DFT results

## Ti3CoBi (P21/m)
DFT-HSE06 results
DOS within ~0.2 eV of E_F: 0.400 states/eV per atom

## C12H12Br2Cl2CuN2 (P-1), +3% biaxial strain in the (001) plane
N12-SX results
calculated band gap: 2.96 eV

## SrTiO3 (R-3c)
DFT-HSE06 results
calculated band gap: 3.40 eV
measured: SrTiO3 (cubic perovskite, Pm-3m): band gap = 3.3 eV (indirect, approximate)

## Ni4Sn3Sb (Cm)
DFT-r2SCAN results
formation enthalpy: -0.25 eV atom⁻¹

## SrBaHfVO6 (F-43m), spin-polarized, FM
WC results
magnetization M: 0.10 Bohr magnetons per atom

## CuMoF6 (P6_3/mmc)
DFT-PBEsol results
formation enthalpy: -1.85 eV atom⁻¹

## Fe3Pd5 (P4/mmm), uniaxially strained by -0.8% along [100]
PET-OMat-S (machine-learned potential) results
V/N: 14.1 Å³ per atom

## CdGa4Sb4S (R3m), uniaxially strained by +0.8% along [11-20]
DFT-PBEsol results
strain energy E_s: 0.342 meV atom⁻¹
tension-positive uniaxial stress: 0.590 GPa